## amorphous In-Ga oxide (In:Ga = 3:1), In atom (neighbours O at 2.10, 2.13, 2.14, 2.22 and 2.24 Å; H at 1.97 Å; nearest metal In at 3.15 Å; 1.97 Å from the defect) at an O vacancy holding one H (charge +1; as H on metal; the missing O was bonded to 3 In; nearest metals In at 2.2 Å, In at 2.5 Å, In at 2.6 Å, In at 2.8 Å and Ga at 3.0 Å)
HSE06 on r2SCAN geometries results
remark: such values missed their lab check, which had only other elements; a learned potential made the glass
C_Q (e²qQ/h) of ¹¹⁵In: -94 MHz
quadrupolar asymmetry: 0.82

## amorphous InZnO_x (In/Zn = 2/1), In atom (bonded to 6 O at 2.11 to 2.33 Å), melt-quench model no. 4, without defects
HSE06 on r2SCAN geometries results
remark: such values missed their lab check, which had only other elements; a learned potential made the glass
C_Q (e²qQ/h) of ¹¹⁵In: 87 MHz

## amorphous InGaO_x (In/Ga = 1/1), In atom (bonded to 5 O; to 6 O without the defect; 2.25 Å from the defect) at an O vacancy (charge 0; the missing O was bonded to 3 In and 1 Ga; nearest metals In at 1.7 Å, Ga at 1.8 Å, In at 2.2 Å, In at 2.6 Å and Ga at 3.0 Å)
LAK on r2SCAN geometries results
remark: such values missed their lab check, which had only other elements; a learned potential made the glass; the sign means little, as η is near 1
C_Q (e²qQ/h) of ¹¹⁵In: -226 MHz

## amorphous InGaO_x (In/Ga = 2/1), In atom (neighbours O at 2.09, 2.17, 2.18, 2.22 and 2.23 Å; H at 1.94 Å; nearest metal Ga at 3.09 Å; 1.94 Å from the defect) at an O vacancy holding two H (charge +2; as one H on metal and a hydroxyl; the missing O was bonded to 4 In; nearest metals In at 2.1 Å, In at 2.2 Å, In at 2.5 Å, In at 2.6 Å and Ga at 3.6 Å)
r²SCAN results
remark: such values missed their lab check, which had only other elements; a learned potential made the glass
C_Q (e²qQ/h) of ¹¹⁵In: 81 MHz
quadrupolar asymmetry: 0.67

## amorphous In2O3, In atom (bonded to 6 O at 2.09 to 2.32 Å), defect-free, quenched sample 5
r²SCAN results
remark: such values missed their lab check, which had only other elements; a learned potential made the glass
C_Q (e²qQ/h) of ¹¹⁵In: 82 MHz
quadrupolar asymmetry: 0.50

## In-Ga-Zn oxide (amorphous, 3:2:1 metal atomic ratio), In atom (bonded to 6 O; 3.96 Å from the defect) at an O vacancy holding one H (charge +1; as H on metal; the missing O was bonded to 2 In, 1 Ga and 1 Zn; nearest metals Ga at 1.9 Å, Zn at 2.1 Å, In at 2.3 Å, In at 2.7 Å and In at 3.2 Å)
r²SCAN results
remark: such values missed their lab check, which had only other elements; a learned potential made the glass
C_Q (e²qQ/h) of ¹¹⁵In: -161 MHz
quadrupolar asymmetry: 0.39

## In-Ga-Zn oxide (amorphous, 2:3:1 metal atomic ratio), In atom (bonded to 6 O; 2.33 Å from the defect) at an O vacancy with one H 5.5 Å away (charge +1; as H on metal; the missing O was bonded to 1 In and 2 Ga; the metals nearest to the vacant site are Ga at 1.8 Å, Ga at 2.1 Å, In at 2.3 Å, Ga at 2.8 Å and Ga at 3.3 Å)
r²SCAN results
remark: such values missed their lab check, which had only other elements; a learned potential made the glass; the sign means little, as η is near 1
C_Q (e²qQ/h) of ¹¹⁵In: -254 MHz
quadrupolar asymmetry: 0.97

## In-Ga-Zn oxide (amorphous, 1:4:1 metal atomic ratio), In atom (bonded to 5 O at 2.03 to 2.18 Å), melt-quench model no. 6, without defects
r²SCAN results
remark: such values missed their lab check, which had only other elements; a learned potential made the glass
C_Q (e²qQ/h) of ¹¹⁵In: 133 MHz
quadrupolar asymmetry: 0.54

## In-Ga-Zn oxide (amorphous, 4:1:1 metal atomic ratio), In atom (bonded to 6 O; 3.37 Å from the defect) at an O vacancy holding one H (charge -1; as H on metal; the missing O was bonded to 3 In; nearest metals In at 1.4 Å, In at 2.2 Å, In at 2.6 Å, In at 3.6 Å and Ga at 3.8 Å)
HSE06 on r2SCAN geometries results
remark: such values missed their lab check, which had only other elements; a learned potential made the glass; metals trap two of the electrons, and in HSE06 such forms are almost never as stable as charge +1; includes a lasting rearrangement of the glass
C_Q (e²qQ/h) of ¹¹⁵In: -168 MHz

## amorphous In-Zn oxide (In:Zn = 5:1), In atom (bonded to 6 O at 2.04 to 2.36 Å), defect-free, quenched sample 3
r²SCAN results
remark: such values missed their lab check, which had only other elements; a learned potential made the glass
C_Q (e²qQ/h) of ¹¹⁵In: -188 MHz
quadrupolar asymmetry: 0.89

## In-Ga-Zn oxide (amorphous, 3:1:1 metal atomic ratio), In atom (bonded to 6 O; 2.80 Å from the defect) at an O vacancy with one H 2.8 Å away (charge -1; as H on metal; the missing O was bonded to 3 In and 1 Ga; the metals nearest to the vacant site are Ga at 1.4 Å, In at 2.0 Å, In at 2.5 Å, In at 3.6 Å and Ga at 3.9 Å)
r²SCAN results
remark: such values missed their lab check, which had only other elements; a learned potential made the glass; metals trap two of the electrons, and in HSE06 such forms are almost never as stable as charge +1
C_Q (e²qQ/h) of ¹¹⁵In: 155 MHz
quadrupolar asymmetry: 0.60

## amorphous In-Zn oxide (In:Zn = 1:1), In atom (bonded to 6 O; 3.54 Å from the defect) at interstitial H (charge -1; as H on metal; nearest metals Zn at 1.7 Å, Zn at 1.8 Å, Zn at 2.8 Å, Zn at 3.1 Å and In at 3.5 Å)
r²SCAN results
remark: such values missed their lab check, which had only other elements; a learned potential made the glass; usually not the lowest form at this charge
C_Q (e²qQ/h) of ¹¹⁵In: -126 MHz
quadrupolar asymmetry: 0.21